r²SCAN+rVV10 predicts that monoclinic Pb3TiO5 (space group #4) has a ΔE_f of -1.96 eV atom⁻¹. r2SCAN gives tetragonal TiFePd6 (space group #123) a ΔE_f of -0.41 eV atom⁻¹.